crystal & space group & system & method & remark & E$_m$(ΔV/V$_0$ = -1.5%, hydrostatic strain) [eV] & E$_m$(ΔV/V$_0$ = +1.5%, hydrostatic strain) [eV] & diffusion barrier at -2% equibiaxial strain in the (001) plane [eV] & diffusion barrier at +2% equibiaxial strain in the (001) plane [eV] & lowest migration barrier over all orientations with uniaxial stress along [100] giving -1% strain [eV] & lowest migration barrier over all orientations with uniaxial stress along [100] giving +1% strain [eV] \\
\hline
wurtzite beryllium oxide & P6$_3$mc, No. 186 & migration of the N$_\text{O}$–V$_\text{O}$ pair, path: the lowest for long-range travel within one plane, charge -1 & DFT-r2SCAN & a rival form or path lies close; not checked against measurements & 5.030 & 4.838 & 5.214 & 4.660 & 4.929 & 4.847 \\
rutile SnO2 & P42/mnm & S migration by the vacancy mechanism, path: the lowest for long-range travel along one line, on O's site, paired with a vacancy of O, charge +2 & DFT-r2SCAN & a rival form or path lies close; not checked against measurements & 2.218 & 2.236 & 2.040 & 2.362 & 2.157 & 2.191 \\